Calculated properties

HISS run on near-interfacial H_i defect in an a-HfO₂/a-In₃GaZn₂O₈ stack, amorphous HfO₂ layer, 6.2 Å away from interface 2, bonded to 1 oxygen when the charge is +1 and to 3 hafnium when it is -1 (remark: one site in one model; one charge is only metastable; the same calculation in HSE06 missed its lab check) finished: transition level above valence band of amorphous In3GaZn2O8 (+1/-1) = 4.49 eV